{"formula": "rutile GeO2", "sg": "P42/mnm", "xc": "SCAN", "median energy of optical excitations [eV]": 11.23}
{"formula": "ScInN2", "sg": "No. 65", "case": "(1+1) SL", "xc": "HSE06", "median energy of optical excitations [eV]": 7.183}
{"formula": "CaCdP", "sg": "No. 12", "xc": "r²SCAN", "median energy of optical excitations [eV]": 3.561}
{"formula": "HfTiGe2O8", "sg": "No. 82", "case": "(1+1) SL", "xc": "TASK", "median energy of optical excitations [eV]": 8.878}
{"formula": "La2Se3", "sg": "P21/m", "xc": "HSE06", "median energy of optical excitations [eV]": 5.275}
{"formula": "Pb3SnSeSTe2", "sg": "No. 6", "case": "(2+2) SL", "xc": "HSE06", "remark": "doubtful: the cells may differ in a second way, such as a distortion that only some of them made, so their differences needn't come from the stated change", "median energy of optical excitations [eV]": 2.687}
{"formula": "ZnCdC2N4", "sg": "No. 164", "case": "(3+3) SL", "xc": "BEEF-vdW", "median energy of optical excitations [eV]": 6.570}
{"formula": "Ga2S2Te", "sg": "No. 109", "xc": "DSH", "median energy of optical excitations [eV]": 6.821}
{"formula": "KO (potassium peroxide)", "sg": "No. 64", "xc": "PBEsol", "median energy of optical excitations [eV]": 9.384}
{"formula": "Zr2HfGeO8", "sg": "No. 82", "case": "(1+1) SL", "xc": "r²SCAN", "median energy of optical excitations [eV]": 9.146}
{"formula": "SnGeSe4", "sg": "P2221", "case": "4 + 4 superlattice", "xc": "HSE06", "median energy of optical excitations [eV]": 5.561}
{"formula": "LaGaSe2", "sg": "No. 31", "xc": "HSE06", "median energy of optical excitations [eV]": 4.419}
{"formula": "K2TaNbO6", "sg": "R3m", "case": "1 + 1 superlattice", "xc": "HSE06", "remark": "doubtful: two programs disagree under PBEsol", "median energy of optical excitations [eV]": 9.044}
{"formula": "RbO", "sg": "No. 64", "xc": "HSE06", "median energy of optical excitations [eV]": 12.39}
{"formula": "Al2SeSBrCl", "sg": "No. 6", "case": "(1+1) SL", "xc": "GW (G₀W₀@HSE06)", "median energy of optical excitations [eV]": 9.697}
{"formula": "chalcopyrite copper gallium sulfide", "xc": "mBJ", "median energy of optical excitations [eV]": 6.421}
{"formula": "reidite (ZrSiO4)", "sg": "I41/a", "xc": "HSE06", "median energy of optical excitations [eV]": 11.30}
{"formula": "AuO", "sg": "No. 12", "xc": "r²SCAN+D3(BJ)", "median energy of optical excitations [eV]": 2.084}
{"formula": "MgZnC", "sg": "No. 129", "case": "(1+1) SL", "xc": "B3LYP", "median energy of optical excitations [eV]": 5.806}
{"formula": "LaKF4", "sg": "No. 123", "xc": "HSE03", "median energy of optical excitations [eV]": 15.26}
{"formula": "Mg4ZnHgAs4", "sg": "No. 156", "case": "(1+1) SL", "xc": "HSE06", "median energy of optical excitations [eV]": 3.993}
{"formula": "NaLiSc2S4", "sg": "No. 156", "case": "(2+2) SL", "xc": "HSE06", "median energy of optical excitations [eV]": 6.433}
{"formula": "Ge2SeTe", "sg": "Pm", "xc": "LAK", "median energy of optical excitations [eV]": 2.835}
{"formula": "Mg3ZnSe4", "sg": "No. 215", "xc": "evGW@r²SCAN", "median energy of optical excitations [eV]": 8.010}